{"formula": "monoclinic Ti3SnO8", "sg": "P2", "xc": "an optimally tuned hybrid (PBE-based, with a spin-orbit correction)", "calculated difference between the minimum direct gap and the fundamental gap with the optimally tuned hybrid functional [eV]": 0.16}
{"formula": "monoclinic AgCdInS3", "sg": "Cm", "xc": "an optimally tuned hybrid (PBE-based, with a spin-orbit correction)", "calculated difference between the minimum direct gap and the fundamental gap with the optimally tuned hybrid functional [eV]": 0.00}
{"formula": "monoclinic AgBO2", "sg": "Cc", "xc": "an optimally tuned hybrid (PBE-based, with a spin-orbit correction)", "calculated difference between the minimum direct gap and the fundamental gap with the optimally tuned hybrid functional [eV]": 0.12}
{"formula": "monoclinic SiSeS", "sg": "P2_1/c", "xc": "an optimally tuned hybrid (PBE-based, with a spin-orbit correction)", "calculated difference between the minimum direct gap and the fundamental gap with the optimally tuned hybrid functional [eV]": 0.02}
{"formula": "ZnBeSi2N4", "sg": "I-4", "xc": "an optimally tuned hybrid (PBE-based, with a spin-orbit correction)", "calculated difference between the minimum direct gap and the fundamental gap with the optimally tuned hybrid functional [eV]": 0.17}
{"formula": "monoclinic Ga2Si2O7", "sg": "P2_1/c", "xc": "an optimally tuned hybrid (PBE-based, with a spin-orbit correction)", "calculated difference between the minimum direct gap and the fundamental gap with the optimally tuned hybrid functional [eV]": 0.04}
{"formula": "triclinic La2B4O9", "sg": "P-1", "xc": "an optimally tuned hybrid (PBE-based, with a spin-orbit correction)", "calculated difference between the minimum direct gap and the fundamental gap with the optimally tuned hybrid functional [eV]": 0.02}
{"formula": "orthorhombic La5B4N9", "sg": "Pbcm", "xc": "an optimally tuned hybrid (PBE-based, with a spin-orbit correction)", "calculated difference between the minimum direct gap and the fundamental gap with the optimally tuned hybrid functional [eV]": 0.00}